crystal; space group; case; method; remark; CBM depth below vacuum [eV]; experiment
tetragonal HfTiO₄; P-42₁m; (100) face, 9.3 Å film; PBE; -; 4.46; -
InN; -; (11-20) face, 7.1 Å film; HSE06+D3(BJ); -; 4.62; InN (P63mc): electron affinity = 5.7 eV
rhombohedral MgZn₄S₄Se; R3m; (11-20) face, 5.9 Å film; PBE; -; 3.52; -
SiP; -; sheet; PBEsol; -; 3.86; -
trigonal SnSi₃C₄; P3m1; (11-20) face, 8.1 Å film; PBE+D3; -; 4.66; -
Ga2PAs; P3m1; (11-20) surface, 5.9 Å film; PBEsol+D3(BJ); -; 4.54; -
B3 AlP; -; (110) face, 9.7 Å film; RPBE+D3; -; 4.60; -
GeBiSbTe4; -; sheet; optB88-vdW; -; 4.35; -
3R-MoS₂; R3m; sheet, 4 layers; PBE+D3(BJ); doubtful; 4.41; MoS2 (P63/mmc): electron affinity = 4 eV
β-GaS; P6₃/mmc; sheet, 4 layers; PBEsol+D3; -; 4.09; -
trigonal Al₂NP; P3m1; (11-20) face, 10.5 Å film; PBEsol; -; 4.13; -
cadmoselite (CdSe); -; (11-20) face, 6.4 Å film; PBE; -; 4.02; CdSe (P63mc): electron affinity = 4.95 eV (approximate value)
TaVMoO8; -; sheet; HSE06; doubtful; 7.20; -
Si; Ia-3; (110) surface, 7.1 Å film, hydrogen-capped; RPBE; -; 3.50; -
InP; -; (110) film, about 8 Å thick; PBEsol; -; 3.95; -
α-quartz SiO2; P3221; (0001) surface, 7.3 Å film; HSE06@PBE; -; 4.34; SiO2 (amorphous): electron affinity = 0.9 eV (298 K)